Calculated properties

HSE06 run on wurtzite GaN, manganese–scandium defect pair (Mn_Ga–Sc_Ga), charge +1, spin 3/2, about Cs symmetry, nucleus: Ga with 4 N at 1.93 to 2.01 Å, 3.15 Å from the atom with the most spin, mean of 2 alike finished: ⁶⁹Ga quadrupole coupling constant = 21.5 MHz, electric field gradient asymmetry parameter = 0.03, spin density integrated over the atom's Voronoi cell = 0.006 electrons, integrated s spin density inside the atomic PAW sphere = 0.003 electrons, integrated p spin density inside the atomic PAW sphere = 0.005 electrons, d contribution to the site's PAW-sphere spin magnetisation = -0.001 electrons